First-principles data

Calculations on the reaction Mo((CH3)3CN)2(N(CH3)2)2* → Mo((CH3)3CN)2(N(CH3)2)* + N(CH3)2* on Mo(321) precovered with 16.2 B per nm² (1.67 nm² cell) with RPBE//rev-vdW-DF2 (remark: an adsorbed state may be short-lived) yield an activation barrier relative to the adsorbed reactant of 0.19 eV.